Calculated properties

band alignment in G0W0 (on r²SCAN's bands) run on (100)-oriented Na2Mo3Te3O16 surface in C2, atoms: as cut, against: water finished: G0W0 ionization potential = 8.53 eV, electron affinity from one-shot GW = 4.31 eV, G₀W₀ band-edge margin for HER at pH 7 = -0.28 eV, G0W0 driving force for oxygen evolution at pH 7 = 3.28 eV, G0W0 limiting driving force for water splitting at pH 7 = -0.28 eV
band alignment in G0W0 (on r²SCAN's bands) run on ZnSb4(NH3)6S7 in P-1, (001) surface, atoms: as cut finished: G0W0 ionization potential = 6.57 eV, electron affinity from one-shot GW = 3.64 eV
band alignment in G0W0 (on r²SCAN's bands) run on (110)-oriented Mg2ZnSeS2 surface in Cmc21, atoms: as cut finished: G0W0 ionization potential = 6.95 eV, electron affinity from one-shot GW = 2.32 eV
band alignment in G0W0 (on r²SCAN's bands) run on NH4Be2(BO3)F2 (ABBF) in R3, (11-20) surface plane (remark: from the mean of two faces 0.5 eV apart; a learned potential puts a cut that couldn't be used 0.46 J/m² lower) finished: G0W0 ionization potential = 10.99 eV, depth of the G0W0 conduction band minimum below the vacuum level at the most stable surface = 0.95 eV
band alignment in G0W0 (on r²SCAN's bands) run on BiNbO4 (bismuth niobate) in Pnna, (010) surface plane (remark: about 2.0 eV more on a face of like energy) finished: G0W0 ionization potential = 6.19 eV, depth of the G0W0 conduction band minimum below the vacuum level at the most stable surface = 1.72 eV
G₀W₀@r²SCAN, with the vacuum from r²SCAN run on (110)-oriented AgMg2GaSe4 surface in I-42m finished: G0W0 ionization potential = 7.16 eV, electron affinity from one-shot GW = 4.21 eV
band alignment in G0W0 (on r²SCAN's bands) run on (11-20)-oriented SrTa4O11 surface in P6322 (remark: about 1.1 eV less on a face of like energy) finished: G0W0 ionization potential = 9.14 eV, depth of the G0W0 conduction band minimum below the vacuum level at the most stable surface = 3.67 eV
band alignment in G0W0 (on r²SCAN's bands) run on (001)-oriented β-K2SO4-type barium orthosilicate surface finished: G0W0 ionization potential = 5.84 eV, depth of the G0W0 conduction band minimum below the vacuum level at the most stable surface = -1.68 eV
band alignment in G0W0 (on r²SCAN's bands) run on (100)-oriented CoNbO4 surface in I41md finished: G0W0 ionization potential = 7.42 eV, depth of the G0W0 conduction band minimum below the vacuum level at the most stable surface = 5.46 eV
G₀W₀@r²SCAN, with the vacuum from r²SCAN run on (111)-oriented Ca2ZrO4 surface in Pbam, atoms: as cut finished: G0W0 ionization potential = 7.14 eV, electron affinity from one-shot GW = 0.91 eV
band alignment in G0W0 (on r²SCAN's bands) run on (11-20)-oriented SrZn4O5 surface in P3m1, atoms: as cut finished: G0W0 ionization potential = 5.85 eV, electron affinity from one-shot GW = 3.87 eV
band alignment in G0W0 (on r²SCAN's bands) run on SrBi2Te4 in R-3m, (0001) surface finished: G0W0 ionization potential = 5.91 eV, depth of the G0W0 conduction band minimum below the vacuum level at the most stable surface = 4.69 eV
band alignment in G0W0 (on r²SCAN's bands) run on (110)-oriented Pb2BrClF2 surface in P4mm (remark: a learned potential puts a cut that couldn't be used 0.19 J/m² lower) finished: G0W0 ionization potential = 8.10 eV, depth of the G0W0 conduction band minimum below the vacuum level at the most stable surface = 3.19 eV
band alignment in G0W0 (on r²SCAN's bands) run on (0001)-oriented Ge2As2Se5 surface in P-3m1 finished: G0W0 ionization potential = 5.46 eV, depth of the G0W0 conduction band minimum below the vacuum level at the most stable surface = 4.78 eV
band alignment in G0W0 (on r²SCAN's bands) run on (010)-oriented RbAlH2 surface in Cmcm finished: G0W0 ionization potential = 3.04 eV, depth of the G0W0 conduction band minimum below the vacuum level at the most stable surface = 0.83 eV
band alignment in G0W0 (on r²SCAN's bands) run on (100)-oriented beta-sodium gallate surface finished: G0W0 ionization potential = 8.12 eV, depth of the G0W0 conduction band minimum below the vacuum level at the most stable surface = 2.29 eV
band alignment in G0W0 (on r²SCAN's bands) run on (130)-oriented CaPtO3 surface in Cmcm finished: G0W0 ionization potential = 5.34 eV, depth of the G0W0 conduction band minimum below the vacuum level at the most stable surface = 2.28 eV
band alignment in G0W0 (on r²SCAN's bands) run on HoO(NO3) in Aem2, (100) surface plane (remark: 4f levels left out) finished: G0W0 ionization potential = 9.65 eV, depth of the G0W0 conduction band minimum below the vacuum level at the most stable surface = 3.73 eV
band alignment in G0W0 (on r²SCAN's bands) run on (100)-oriented orthorhombic strontium plumbate surface (remark: about 1.3 eV less on a face of like energy) finished: G0W0 ionization potential = 7.43 eV, depth of the G0W0 conduction band minimum below the vacuum level at the most stable surface = 5.80 eV
band alignment in G0W0 (on r²SCAN's bands) run on (110)-oriented Cd2OS surface in I-42d finished: G0W0 ionization potential = 6.88 eV, depth of the G0W0 conduction band minimum below the vacuum level at the most stable surface = 5.48 eV
band alignment in G0W0 (on r²SCAN's bands) run on Bi2O2Te in I4/mmm, (112) surface finished: G0W0 ionization potential = 5.01 eV, depth of the G0W0 conduction band minimum below the vacuum level at the most stable surface = 4.51 eV
band alignment in G0W0 (on r²SCAN's bands) run on Ca2Ta2O7 in Fd-3m, (211) surface (remark: a learned potential puts a cut that couldn't be used 0.17 J/m² lower) finished: G0W0 ionization potential = 6.46 eV, depth of the G0W0 conduction band minimum below the vacuum level at the most stable surface = 1.84 eV
band alignment in G0W0 (on r²SCAN's bands) run on (110)-oriented Be2SnSiAs4 surface in I-4 finished: G0W0 ionization potential = 5.89 eV, depth of the G0W0 conduction band minimum below the vacuum level at the most stable surface = 4.36 eV
G₀W₀@r²SCAN, with the vacuum from r²SCAN run on FeSi-type RuSi in P213, (100) surface (remark: about 0.7 eV more on a face of like energy) finished: G0W0 ionization potential = 4.96 eV, electron affinity from one-shot GW = 4.51 eV
band alignment in G0W0 (on r²SCAN's bands) run on (010)-oriented As4Se2S3 surface in C2/c (remark: the crystal distorts in a learned potential) finished: G0W0 ionization potential = 5.86 eV, depth of the G0W0 conduction band minimum below the vacuum level at the most stable surface = 4.21 eV
band alignment in G0W0 (on r²SCAN's bands) run on (110)-oriented Ga2GeTe surface in I-42d finished: G0W0 ionization potential = 5.38 eV, electron affinity from one-shot GW = 4.21 eV, VBO for holes coming from CdTe (G₀W₀, most stable face) = -0.92 eV, G0W0 limiting barrier height from CdTe = -0.92 eV, ΔEc relative to CdTe (G0W0, most stable surface) = 0.27 eV
band alignment in G0W0 (on r²SCAN's bands) run on (110)-oriented CdZnTe2 surface in I-42d finished: G0W0 ionization potential = 6.24 eV, depth of the G0W0 conduction band minimum below the vacuum level at the most stable surface = 4.18 eV
band alignment in G0W0 (on r²SCAN's bands) run on GeTe2 (germanium ditelluride) in Fdd2, (010) surface plane finished: G0W0 ionization potential = 6.02 eV, electron affinity from one-shot GW = 4.55 eV, G₀W₀ band-edge margin for HER at pH 7 = -0.53 eV, G0W0 driving force for oxygen evolution at pH 7 = 0.77 eV, lesser of the water reduction and oxidation margins at pH 7 from G_0W_0 band edges of the most stable face = -0.53 eV
band alignment in G0W0 (on r²SCAN's bands) run on (100)-oriented GaAlSb2 surface in P-4m2 finished: G0W0 ionization potential = 5.46 eV, electron affinity from one-shot GW = 4.19 eV, G₀W₀ band-edge margin for HER at pH 7 = -0.17 eV, G0W0 driving force for oxygen evolution at pH 7 = 0.20 eV, lesser of the water reduction and oxidation margins at pH 7 from G_0W_0 band edges of the most stable face = -0.17 eV
band alignment in G0W0 (on r²SCAN's bands) run on (1110)-oriented Zn4BeS5 surface in I-4m2 finished: G0W0 ionization potential = 7.32 eV, G₀W₀ band-edge margin for HER at pH 7 = 0.84 eV, G0W0 driving force for oxygen evolution at pH 7 = 2.07 eV, lesser of the water reduction and oxidation margins at pH 7 from G_0W_0 band edges of the most stable face = 0.84 eV
band alignment in G0W0 (on r²SCAN's bands) run on (010)-oriented CsSbCl4 surface in P2/c finished: G0W0 ionization potential = 8.03 eV, depth of the G0W0 conduction band minimum below the vacuum level at the most stable surface = 2.53 eV
band alignment in G0W0 (on r²SCAN's bands) run on (110)-oriented BaSr3Zr4O12 surface in I4mm (remark: the crystal distorts in a learned potential) finished: G0W0 ionization potential = 7.49 eV, electron affinity from one-shot GW = 2.13 eV